Q: What does r2SCAN give for LaFePdSi2 [#119]?
A: The net spin moment is 0.00 μ_B/atom.

Task: estimate the r2SCAN result for PdPtGa [#62].
Answer: Pd 4d orbital occupancy per atom 9.3, Pd 4d-band center vs. E_F (occupied states) -2.99 eV, Pt 5d orbital occupancy per atom 9.0, Pt 5d-band center vs. E_F (occupied states) -3.36 eV, Ga 4s orbital occupancy per atom 1.1 and Ga 4s-band center vs. E_F (occupied states) -7.39 eV

Q: What does r2SCAN give for CuPdTe4 [#10]?
A: The DOS at the Fermi level (SOC included) is 0.46 per eV per atom.

Task: estimate the r2SCAN result for ZrAu5 [#12].
Answer: interband ε_2 at 3 eV 18 and interband ε_2 at 5 eV 8.1

Task: estimate the HSE06 result for Tl3B3Se10 [#2].
Answer: theoretical energy gap 2.13 eV

Q: What does HSE06 give for orthorhombic tin(II) tungstate?
A: The theoretical energy gap is 2.11 eV.
Experiment gives it a band gap of 1.7 eV (α, orthorhombic).

Task: estimate the r2SCAN result for SrLa2Mg9 [#166].
Answer: La 5d orbital occupancy per atom 2.8, La 5d-band center vs. E_F (occupied states) -1.07 eV, La 4f orbital occupancy per atom 0.1 and La 4f-band center vs. E_F (occupied states) -0.61 eV

Q: What does r²SCAN shifted to the HSE06 gap give for Ag2CoV2S6 [#12]?
A: The long-wavelength index of refraction is 3.20, the electronic contribution to the dielectric constant is 10.2, the index of refraction at 589 nm is 3.24, the birefringence in the long-wavelength limit is 0.525, the birefringence (λ = 589 nm) is 1.231 and the direct-transition absorption onset at α = 1 × 10⁴ cm⁻¹ is 1.35 eV.

Q: What does r2SCAN give for K2Li2NpS4 [C2/m]?
A: The average Bader volume per K atom is 21.9 Å^3, the average Bader volume per Li atom is 3.4 Å^3, the average Bader volume per Np atom is 19.3 Å^3 and the average Bader volume per S atom is 34.9 Å^3.

Q: What does r2SCAN give for CmTaO4 [#13]?
A: The electron mass 8° off the [10−1] direction is 1.4 m0, the m_e*[010] is 3.5 m0 and the electron mass 10° off the [101] direction is 8.6 m0.

Task: estimate the r2SCAN result for La2FeAgN [P4/mmm].
Answer: average Bader volume per La atom 22.7 Å^3, average Bader volume per Fe atom 17.9 Å^3, average Bader volume per Ag atom 29.0 Å^3 and average Bader volume per N atom 13.1 Å^3

Task: estimate the HSE06 result for Pb2Bi2Se5 [#164].
Answer: theoretical energy gap 0.92 eV

Task: estimate the r²SCAN+rVV10 result for Zr(H2PO4)(PO4)·2H2O [#4].
Answer: NN H–O separation 0.97 angstrom, NN P–O separation 1.52 angstrom and NN Zr–O separation 2.03 angstrom

Task: estimate the r²SCAN+rVV10 result for CsNa2Sb [#59].
Answer: hole effective mass along the a axis 0.39 m0, b-axis hole mass m_h,b 2.1 m0 and hole effective mass along c 37 m0

Task: estimate the r2SCAN result for Sr3Al4Ge2 [#189].
Answer: absolute value of eQV_zz/h at the germanium nucleus 76.9 MHz and Ge NQR frequency ν_NQR (highest line) 12.8 MHz

Q: What does r2SCAN give for LaY3Al8 [R3m]?
A: The bulk modulus K is 80 GPa.

Task: estimate the r²SCAN+U result for ZnGa2VO6 [#15].
Answer: absolute value of eQV_zz/h at the gallium nucleus 19.3 MHz, Ga NQR frequency ν_NQR (highest line) 10.4 MHz, principal EFG component V_zz at the V site 2.28 ×10²¹ V/m², V quadrupolar asymmetry parameter η_Q 0.97, absolute value of eQV_zz/h at the vanadium nucleus 2.87 MHz and V NQR frequency ν_NQR (highest line) 0.553 MHz

Q: What does r2SCAN give for La2Ni4Sb3As [#115]?
A: The principal EFG component V_zz at the La site is 0.74 ×10²¹ V/m², the La quadrupolar asymmetry parameter η_Q is 0.71, the absolute value of eQV_zz/h at the lanthanum nucleus is 3.69 MHz, the La NQR frequency ν_NQR (highest line) is 0.748 MHz, the principal EFG component V_zz at the As site is -11.7 ×10²¹ V/m² and the As quadrupolar asymmetry parameter η_Q is 0.00.

Task: estimate the r2SCAN result for Ag8GaAl4 [#38].
Answer: mean atomic volume 16.7 Å³ per atom

Task: estimate the r2SCAN result for C17H26N2O9 [#1].
Answer: bandgap (r2SCAN, SOC not included) 4.68 eV

Task: estimate the r2SCAN result for Y3Au7Sn3 [P63/m].
Answer: partial DOS of Y 4d states at E_F per eV and Y atom 0.66, partial DOS of Au 5d states at E_F per eV and Au atom 0.086, partial DOS of Sn 5s states at E_F per eV and Sn atom 0.037 and partial DOS of Sn 5p states at E_F per eV and Sn atom 0.46

Task: estimate the r²SCAN+rVV10 result for MoTe4Br [#2].
Answer: second-order elastic constant C45 -2.3 GPa, second-order elastic constant C46 0.3 GPa and second-order elastic constant C56 -0.3 GPa

Q: What does r2SCAN give for YbNi2P2 [#139]?
A: The mean Bader charge on ytterbium atoms is 1.47 e, the mean Bader charge on nickel atoms is 0.00 e and the mean Bader charge on phosphorus atoms is -0.73 e.

Q: What does r2SCAN give for Zr5Ir6Zn [Immm]?
A: The interband ε_2 at 0.5 eV is 42, the interband ε_2 at 0.75 eV is 35, the interband ε_2 at 1 eV is 31, the interband ε_2 at 1.25 eV is 28, the interband ε_2 at 1.5 eV is 27 and the interband ε_2 at 2 eV is 24.